Calculations on an isolated sheet of MoPtSe6V (Cm) (2L) with rMS-RPBEl yield an E_vac − E_F of 5.32 eV.
With PBEsol, we obtain for AgLa2OP2 (C2/m) a Voigt–Reuss–Hill shear modulus of 33.91 GPa, a Young's modulus (Voigt–Reuss–Hill average) of 90.09 GPa, a ν (Hill average) of 0.329, an isotropic aggregate V_P of 4.588 km s⁻¹, a transverse acoustic velocity v_T in polycrystalline form of 2.319 km s⁻¹ and a θ_D^el of 283.5 K.
Calculations on FeHfLiO6Ti (R3) with MS2 yield a maximum local spin moment of 4.056 μ_B.
With PBEsol, we obtain for Ag3Cu3Ti4 (Amm2) (remark: not the ground state) a mean density of states in a window of roughly ±0.4 eV centred on E_F of 0.925 states/eV per atom, a spin polarisation near the Fermi level of 3.02 % and a maximum local spin moment of 0.398 μ_B.
Calculations on a cadmium-for-indium substitution (Cd(In)) in InMgO4V (Imma) (1/4 substitution) with r2SCAN yield a cell length a of 6.016 Å, a b-axis length of 6.213 Å, a cell parameter along the c axis of 8.812 Å, an average distance from the impurity site to the 6 nearest atoms of 2.273 Å and an atomic volume change ΔΩ/Ω_0 of -0.208 %.
Calculations on N4NbO2TaY2 (Pm) with r2SCAN yield a cell volume per atom of 13.0 A^3/atom.
With rev-vdW-DF2, we obtain for an isolated sheet of Pt2S3Se (P21/m) (2L) an electron affinity (EA) of 4.98 eV.
Calculations on Pd3S4Y (Pm-3n) with MS0 yield a mean density of states in a window of roughly ±0.4 eV centred on E_F of 0.276 states/eV per atom.
Calculations on a (100)-oriented surface of FeNiPt2 (I-4m2) (9.3 Å thin film) with r2SCAN yield a specific surface energy of 2.22 J/m².
With SG4, we obtain for a (10-10)-oriented surface of Pt3SeTe5 (P31m) (6.0 Å thin film) a mean density of states in a window of roughly ±0.2 eV centred on E_F of 0.664 states/eV per atom.
Calculations on a (11-20)-oriented surface of BiLiSn3Te5 (R3m) (4.4 Å thin film) with r2SCAN yield an IP of 4.87 eV.
With HSE06, we obtain for Fe8Co4Si3Ge (P-43m) a net spin moment of 1.67 Bohr magnetons per atom.
Calculations on Cr3Mo4 (I4/mmm) with PBEsol yield a mean density of states in a window of roughly ±0.4 eV centred on E_F of 0.824 states/eV per atom.
Calculations on a (100)-oriented surface of IrPtZnZr (I-4m2) (4.1 Å thin film) with BLYP yield an E_vac − E_F of 3.31 eV.
With r2SCAN, we obtain for AgLa2Sc (P4mm) a cell volume per atom of 28.7 A^3/atom.
Calculations on a neutral S vacancy (4-fold site) in V4PdS8 (I-4m2) (26-atom cell) with PBEsol+DMFT yield a largest screened d-shell local moment in the paramagnetic phase of 1.084 μ_B and a max. instantaneous d moment of 2.046 μ_B.